Simulation summary

Compound & System & Method & Remark & Result \\
\hline
gaseous AlH2(NHMe) & name: dihydrido(methylamido)aluminium & ωB97M-V//ωB97X-D3(BJ) & - & vertical ionisation energy (VIE) 9.16 eV \\
gaseous GaMe3(C2H4) & name: (ethylene)trimethylgallium & B2GP-PLYP-D3(BJ)//ωB97X-D3(BJ) & not checked against measurements & vertical ionisation energy (VIE) 9.14 eV; adiabatic ionization energy 8.09 eV; EA (adiabatic) 0.36 eV; vertical detachment energy (VDE) of the anion 1.75 eV \\